We ran r2SCAN molecular dynamics on the recoil ejection of HfF from the surface of non-crystalline HfO$_{2}$ bearing 6.7 OH nm⁻², then with F in place of OH at 5.0 nm⁻² (kick along the outward normal to the group HfF as a whole, which has 3 Hf-O and 2 Hf-F bonds to the surface and whose Hf lies 1.91 Å below the highest atom, 1.19 nm² cell at 0 K, one trajectory after a recoil of 17.33 eV, the departing fragment being the kicked atoms with any ligands that hung on them, less any that have broken away) (remark: a learned potential made the glass) and found that its force pulling the departing fragment back (at 13.3 fs) is 5.73 eV/Å, its force pulling the departing fragment back (at 26.8 fs) is 8.08 eV/Å, its force pulling the departing fragment back (at 41.8 fs) is 9.14 eV/Å, its force pulling the departing fragment back (at 64.3 fs) is 5.50 eV/Å, its force pulling the departing fragment back (at 94.3 fs) is 2.14 eV/Å and its force pulling the departing fragment back (at 130.3 fs) is 1.63 eV/Å.